DFT results

We ran r2SCAN on orthorhombic VMgO3 (Cmcm) and found that its largest single-site spin moment (m_max) is 0.789 Bohr magnetons.